compound  theory  remark  result
O_ads on free-standing monolayer puckered GeSe  r²SCAN+rVV10  one charge is never the lowest in HSE06 (negative U); an unsure charge correction; such values missed their lab check  charge-state transition level (−1/−2) referenced to the VBM 1.11 eV; charge-state transition level (−1/−2) under the CBM 0.50 eV; (-1/-2) charge transition level relative to the vacuum level -3.88 eV
the reaction CH2NH* → CH2N* + H* on Si-terminated NiSi2(111)  optB88-vdW//rev-vdW-DF2  not checked against measurements  energy change of the surface reaction, each species adsorbed on its own 0.25 eV